1. Zn2As2O7 (C2/c, no. 15): r2SCAN net magnetization 0.0 Bohr magnetons per atom
2. V2GaN MAX phase: PBEsol volume 11 A^3/atom